orthorhombic AlPt₄Sc₂Si(010) (Amm2, No. 38), 3.5 Å film
functional: PET-OMat-S (machine-learned potential)
surface energy: 1.54 J/m2

monoclinic VNbO₅ (P2₁/m, No. 11)
functional: GGA-PBEsol
energy of formation: -2.50 eV/atom

strontium oxide, (101̄1)-oriented film, about 15 Å thick, with S for the outermost O
functional: HSE12
theoretical smallest direct gap: 2.627 eV

body-centered cubic vanadium, Ti substitutional (Ti_V), 3.12% Ti
functional: r²SCAN
lattice constant a: 2.991 Å
mean distance from the doped site to its 8 nearest neighbours: 2.652 Å
change in volume per atom: 0.742 %

Al₃IrNb₂, (101̄0)-oriented film, about 9 Å thick (on the ordered crystal's own axes)
functional: HSE06
work function: 3.92 eV

thortveitite-type manganese pyroarsenate(110), 15.7 Å film
functional: PBEsol+SOC
remark: not the ground state; doubtful: it includes the strain energy of another functional's geometry
surface energy: 0.44 J/m2

tetragonal aluminum nitride (P4₂/mnm, No. 136), Ga incorporated on the Al sublattice (Ga_Al), 1 in 32
functional: r2SCAN0
theoretical widest gap near the Fermi level: 6.250 eV
theoretical gap between filled and empty levels: 6.250 eV
measured: undoped AlN (2H, P63mc): band gap 6.2 eV (direct)

monoclinic ZnCdMg₂S₄(010) (Cm, No. 8), 9.9 Å film
functional: HSE06
theoretical band gap: 3.70 eV

orthorhombic GaCrV₅Ta (Pmm2, No. 25)
functional: GGA-PBEsol
bulk modulus: 200 GPa

trigonal Ge₃Si₈C (P3m1, No. 156), As incorporated on the Si sublattice (As_Si) (site 5 of 8), 1 in 32
functional: PET-OMAD-S (machine-learned potential)
substitution energy: 0.19 eV

monoclinic Ga₂NP(010) (Cm, No. 8), 8.8 Å film
functional: HSE06
ionization energy: 5.32 eV

orthorhombic Cu₃Ba₂O₅ (Cmmm, No. 65)
functional: r2SCAN-L
remark: doubtful: it includes the strain energy of another functional's geometry
energy of formation: -1.60 eV/atom